* dissociative electron attachment to gas-phase C2F5COF yielding F⁻ and CF2CF2CFO, parent molecule: pentafluoropropionyl fluoride: B2GP-PLYP-D3(BJ)//ωB97X-D3(BJ) (remark: not checked against measurements) thermochemical threshold energy at 0 K 1.84 eV
* gaseous SiH2BrI, name: bromoiodosilane: binary-encounter-Bethe (BEB) theory on Hartree-Fock orbitals with an ωB97M-V threshold (remark: not checked against measurements) electron-impact ionization rate coefficient (Maxwellian electrons, kT = 2 eV) 5.2e-16 m³/s, electron-impact ionization rate coefficient (Maxwellian electrons, kT = 3 eV) 4e-15 m³/s, electron-impact ionization rate coefficient (Maxwellian electrons, kT = 5 eV) 2.4e-14 m³/s, electron-impact ionization rate coefficient (Maxwellian electrons, kT = 10 eV) 1.1e-13 m³/s